Computed values

Ba2SnTe3 (P-3m1), neutral Ba vacancy, 24-atom cell by WC (remark: doubtful: the cell, or its vacuum, may be too small for this result) => calculated max. energy gap near E_F 0.629 eV, calculated gap between the highest occupied and lowest unoccupied levels 0.153 eV
W4Mo5 (I4/mmm) by HSE03 => density of states within about 0.4 eV of the Fermi energy 0.475 states/eV per atom
nickel(III) phosphate (I41md) by TPSS => net magnetic moment μ 0.17 μB/atom
Y2ZrN3 (P-3m1) by PBEsol => calculated bandgap 0.00 eV
Sr2MnGe2OS6 (P-421m), P substituting for O, 1 in 4 by PBEsol+DMFT (remark: not the ground state) => maximum long-time d-shell magnetic moment in the paramagnetic phase 4.759 μ_B, largest instantaneous d-electron local moment 4.785 μ_B
KCl2 (C2/m) by HSE06 => calculated minimum direct band gap 4.368 eV
In5PAs3Sb (Imm2) by PET-OMat-S (machine-learned potential) => formation energy -0.19 eV atom⁻¹
CoTeBr (C2/m), 2D sheet, N = 3 layers by N12-SX => calculated bandgap 1.58 eV
Y6BS5 (C2/m) by PBEsol => atomic volume 20.2 Å³ per atom
CuMoO4-III (P-1), (001) surface, 5.8 Å film by PBEsol (remark: not the ground state) => vacuum work function 6.63 eV
NiCu, (001) film, about 12 Å thick by HSE06 => density of states within about 0.2 eV of the Fermi energy 0.168 states/eV per atom, spin polarisation of the electronic states near the Fermi level -3.06 %, largest atomic spin magnetic moment 0.953 μ_B
Sn2MnTe4 (C2/m), (100) facet, 13.5 Å thick by HSE12 => calculated bandgap 0.00 eV